{"formula": "Sb2SSeTe", "case": "sheet", "xc": "DFT-PBEsol", "electron affinity [eV]": 4.66}
{"formula": "Sc5Bi3S", "sg": "P63/mcm", "case": "W substituting for Bi, 5.56% W", "xc": "DFT-PBEsol", "density of states within about 0.4 eV of the Fermi level [states/eV per atom]": 0.738}
{"formula": "LaFeSi2", "sg": "Cmcm", "case": "(100) surface, 4.1 Å film", "xc": "DFT-r2SCAN", "work function [eV]": 3.28}
{"formula": "SnGe2Si3N8", "sg": "Imm2", "case": "neutral N vacancy (next to 1 Ge and 3 Si), 28-atom simulation cell, with respect to the elemental phases", "xc": "DFT-PBEsol", "formation energy [eV]": 4.04}
{"formula": "Pb6CdSnS8", "sg": "P2/m", "case": "neutral S vacancy (next to 5 Pb and 1 Sn), 32-atom host supercell", "xc": "M06-2X", "theoretical widest gap near the Fermi level [eV]": 2.583, "theoretical gap between filled and empty levels [eV]": 2.583}
{"formula": "NaAgGa2Te4", "sg": "I-4", "xc": "DFT-PBEsol", "hole mass (harmonic mean over directions) [m_e]": 0.221, "shear modulus (Hill average) [GPa]": 8.03, "Young's modulus (Hill average) [GPa]": 22.47, "highest zone-centre vibration of the computed cell [cm⁻¹]": 207.8, "Poisson's ratio (Hill average)": 0.400, "longitudinal speed of sound in a polycrystal [km/s]": 3.061}
{"formula": "Pt4PdZn5", "sg": "P4/mmm", "case": "(110) surface, 8.0 Å film", "xc": "r²SCAN+SOC", "remark": "doubtful: it includes the strain energy of another functional's geometry", "surface energy [J/m²]": 1.77}
{"formula": "HfRhNiSn", "sg": "F-43m", "xc": "DFT-r2SCAN", "theoretical band gap [eV]": 0.00}
{"formula": "ordered Cd0.5Zn0.5O", "sg": "Cmmm", "case": "Al-for-Cd substitution, 1-in-8 replacement", "xc": "SevenNet-0 (machine-learned potential)", "substitution energy [eV]": -4.18}
{"formula": "Sc2Ni2Se7", "sg": "Fd-3m", "xc": "DFT-r2SCAN", "volume [Å³ per atom]": 20.5}
{"formula": "famatinite-type Cu3AsSe4", "case": "Mg-for-As substitution, 1-in-4 replacement", "xc": "PET-OMat-S (machine-learned potential)", "substitution energy [eV]": -1.64}
{"formula": "Zr4Mo4CN7", "sg": "Pm", "case": "neutral Zr vacancy (site 2 of 4), 32-atom cell, from the pure elements", "xc": "DFT-r2SCAN", "formation energy [eV]": 2.56}